Computed values

| crystal | symmetry | system | theory | remark | result |
|---|---|---|---|---|---|
| ordered Hg<sub>0.2</sub>Zn<sub>0.8</sub>Te (010) surface | Imm2, no. 44 | film thickness 10.9 Å | LDA | doubtful: it includes the strain energy of another functional's geometry | γ<sub>surf</sub> 0.4 J/m2 |
| Ba4Mg3Ag | P4/mmm | - | MACE-MPA-0 (machine-learned potential) | - | atomic volume 39 Å³/atom |
| ordered Zr<sub>2.5</sub>Ti<sub>2.5</sub>Ge<sub>3</sub> | Amm2, no. 38 | As-for-Ge substitution (As<sub>Ge</sub>) (site 1 of 4), site fraction 1/12 | BEEF-vdW | - | N(E) within ~0.4 eV of E<sub>F</sub> 0.670 states/eV per atom |
| SrCuO<sub>6</sub>I | P312, no. 149 | - | HSE | doubtful | m<sub>h</sub>* (harmonic average over directions) 5.808 m₀ |